orthorhombic Ga₂In₂N₃Sb (space group Amm2) by PET-OMAD-S (machine-learned potential) -> E_f 0.18 eV per atom
trigonal ZnCd₅Te₆ (space group P3m1), +2.25% (112̄0) biaxial strain by LDA -> V/N 32.9 Å3/atom
rhombohedral ScKO₂ (space group R3̄m), +1.6% (0001) biaxial strain by MACE-MPA-0 (machine-learned potential) -> V/N 14.5 Å3/atom
monoclinic AlGa₂ScO₆ (space group Cm), under an applied pressure of 2.5 GPa by PBE -> electron band mass 0.34 m_0
rhombohedral GaInSeTe (space group R3m), -1% (0001) biaxial strain by PBE+D3(BJ) -> out-of-plane strain normal to (0001) 0.771 %
rhombohedral ZnMgGe₂O₆ (space group R3) by r²SCAN -> hole effective mass (harmonic mean over directions) 2.314 m_0
tetragonal VTaSc₂O₈ (space group I4̄), -1.5% (001) biaxial strain by r²SCAN -> electron band mass 3.37 m_0
cubic Ir₂TiZn (space group Fm3̄m), -0.8% (111) biaxial strain by PET-OMAD-S (machine-learned potential) -> V/N 13.7 Å3/atom